First-principles data

- (11-20)-oriented BaNi3 surface (#166), 10.2-Å-thick slab: r2SCAN+rVV10 (remark: doubtful: the cells may be in different spin or electronic states, so their differences needn't come from the stated change) DOS within ~0.2 eV of E_F 1.095 states/eV per atom
- (010)-oriented Tl2HfSe3 surface (#11), 7.9-Å-thick slab: hybrid DFT (HSE06) EA 3.15 eV
- Sr2AgZn (Amm2): DFT-PBEsol computed electronic band gap 0.00 eV
- NbV2Cr (C2/m): DFT-PBEsol lattice constant a 5.273 Å, cell parameter along the b axis 8.493 Å, lattice parameter c 2.986 Å, mass density 7.489 g/cm3, mean NN distance 2.530 Å, avg. distance from V to its 14 NNs 2.786 Å
- TaTi2SiC4 (#156): DFT-PBEsol atomic volume 12.5 A^3/atom
- BaPd6Ge4 (#187), neutral Ge self-interstitial, 33-atom cell, chemical potentials of the pure elements: r2SCAN+SOC (remark: doubtful: it includes the strain energy of another functional's geometry) E_form 2.64 eV
- Ta5Sn (Cmmm), (010) surface, 13.7 Å film: MS-B86bl work function Φ 4.83 eV
- VMoMn4 (F-43m), Ti substituting for Mn, 1 in 16: DFT-PBEsol DOS within ~0.4 eV of E_F 1.441 states/eV per atom
- Cs2CaSe2 (#72): PET-OMAD-S (machine-learned potential) atomic volume 40.5 A^3/atom
- Ti2GaGe3, film with its surfaces parallel to the (010) planes, ca. 11 Å thick, in the ordered crystal's own setting, outermost Ti sites occupied by Hf: hybrid DFT (HSE06) work function Φ 4.59 eV
- (110)-oriented Mn3Fe3Ni4 surface (#123), 5.2-Å-thick slab: HISS magnetization M 2.54 Bohr magnetons per atom
- Nb13Rh3 (#38), neutral Rh on the Nb site (site 1 of 7), Nb-rich limit, 32-atom supercell: DFT (r2SCAN) E_form 0.56 eV
- Hf2TaMoSi2 (Pmc21), neutral Mo-on-Hf antisite (9-fold site), 24-atom cell, from the pure elements: DFT (r2SCAN) E_form 1.95 eV
- (100)-oriented CdTe surface (#136), 11.9-Å-thick slab: HSE12+SOC computed electronic band gap 2.14 eV; vs lab value: bulk CdTe (phase not stated): band gap = 1.44 eV (298 K, one of two polymorphs)
- C15 ErPt2, Ta-for-Er substitution, 1 in every 8 substituted: DFT-PBEsol (remark: not the ground state) lattice constant a 7.544 Å, ⟨d_NN⟩ (dopant site, 16-fold coordination) 3.120 Å, change in average atomic volume -1.453 %
- Y4InS2 (#11), neutral S self-interstitial, 28-atom host supercell: hybrid DFT (HSE06) DOS within ~0.4 eV of E_F 0.460 states/eV per atom